DFT results

- CdZn₂Se₂Te (space group Cm, no. 8), neutral point defect V_Se (next to 1 Cd and 3 Zn), relative to the pure elements, supercell of 36 atoms: WC (remark: doubtful: it includes the strain energy of another functional's geometry) defect formation energy 3.29 eV
- MgZr2In (space group I4/mmm), neutral N interstitial, 32-atom cell, from the pure elements: PET-OMAD-S (machine-learned potential) defect formation energy -2.89 eV
- Hf₂SnSb₃ (space group P4̄m2, no. 115), neutral point defect Cᵢ, relative to the pure elements, supercell of 24 atoms: BLYP (remark: doubtful: it includes the strain energy of another functional's geometry) defect formation energy 1.61 eV
- Pt₅Se₉Te (space group P3m1, no. 156), neutral point defect V_Se (site 3 of 9), relative to the pure elements, supercell of 45 atoms: OFR2 (remark: doubtful: it includes the strain energy of another functional's geometry) defect formation energy 1.55 eV
- Ga₅Al₃As₆Sb₂ (space group Pm, no. 6), neutral point defect V_Ga (site 2 of 5), relative to the pure elements, supercell of 32 atoms: rVV10 (remark: doubtful: it includes the strain energy of another functional's geometry) defect formation energy 1.94 eV
- SrRuCuO₅ (space group C2/c, no. 15), neutral point defect V_Cu, relative to the pure elements, supercell of 32 atoms: r2SCAN+SOC (remark: doubtful: it includes the strain energy of another functional's geometry) defect formation energy 2.27 eV
- Sr3La3Si4 (space group C2), neutral Sr-on-La antisite (site 1 of 2), 30-atom cell, from the pure elements: MACE-MPA-0 (machine-learned potential) defect formation energy 0.57 eV
- SrHfZr₂N₄ (space group R3m, no. 160), neutral point defect V_Hf, relative to the pure elements, supercell of 32 atoms: PBEsol defect formation energy 5.58 eV